Na3BiO4 [I4/mmm] by HSE06+BSE → lowest direct exciton binding energy 0.594 eV
Br2 Nb1 Se2 [#12], ultrathin sheet, number of layers: 1 by HSE06+BSE → lowest direct exciton binding energy 1.060 eV, lowest dipole-allowed exciton energy 1.593 eV
Cd1 Nb2 O6 [#12] by HSE06+BSE → lowest direct exciton binding energy 0.501 eV, n at 589 nm including e–h interaction 2.239
Ca4 F5 H3 [#215] by HSE06+BSE → lowest direct exciton binding energy 2.084 eV, lowest dipole-allowed exciton energy 4.726 eV, strong-absorption onset (α = 10 μm⁻¹) 4.517 eV, optical reflectance for 589 nm light 7.033 %, n at 589 nm 1.722
Bi1 Cu1 F2 S1 [#63], (110) facet, 3.7 Å thick layer by HSE06+BSE → lowest direct exciton binding energy 1.672 eV, lowest dipole-allowed exciton energy 2.206 eV
H6 Mn1 Na2 [#225] by HSE06+BSE → lowest direct exciton binding energy 2.435 eV, lowest dipole-allowed exciton energy 1.999 eV
Pd3 Pt1 Se8 [#12], ultrathin sheet, number of layers: 1 by HSE06+BSE → lowest direct exciton binding energy 0.375 eV, lowest dipole-allowed exciton energy 1.108 eV
LuCl2Br [C2/m] by HSE06+BSE (remark: doubtful) → lowest direct exciton binding energy 1.333 eV, lowest dipole-allowed exciton energy 4.684 eV, n at 589 nm including e–h interaction 1.974
Cu1 S1 Tl1 [#129], ultrathin sheet, number of layers: 1 by G0W0+BSE → lowest direct exciton binding energy 0.400 eV, lowest dipole-allowed exciton energy 1.000 eV
Ga1 O5 Sr1 Ta1 [#15] by HSE06+BSE → lowest direct exciton binding energy 0.717 eV, optical reflectance for 589 nm light 12.37 %, n at 589 nm 2.085
ordered Sn₀.₅Ge₀.₅Te [#160], ultrathin sheet, number of layers: 1 by HSE06+BSE → lowest direct exciton binding energy 0.363 eV, lowest dipole-allowed exciton energy 1.081 eV
F14 Sr4 Zn3 [#189] by HSE06+BSE → lowest direct exciton binding energy 1.706 eV, n at 589 nm including e–h interaction 1.563